amorphous In-Zn oxide (In:Zn = 2:1), In atom (bonded to 4 O; 3.70 Å from the defect) at an O vacancy holding two H (charge 0; as two H on metals; the missing O was bonded to 4 In; nearest metals In at 1.7 Å, In at 2.4 Å, In at 2.4 Å, In at 2.8 Å and Zn at 3.7 Å) by HSE06 on r²SCAN geometries (remark: such values missed their lab check, which had only other elements; a learned potential made the glass; includes a lasting rearrangement of the glass) => C_Q(¹¹⁵In) 342 MHz
amorphous In-Ga oxide (In:Ga = 2:1), In atom (bonded to 6 O; to 5 O without the defect; 3.92 Å from the defect) at an O vacancy (charge +2; the missing O was bonded to 2 In and 1 Ga; nearest metals Ga at 2.0 Å, In at 2.3 Å, In at 2.5 Å, Ga at 2.7 Å and In at 3.0 Å) by HSE06 on r²SCAN geometries (remark: such values missed their lab check, which had only other elements; a learned potential made the glass) => C_Q(¹¹⁵In) -186 MHz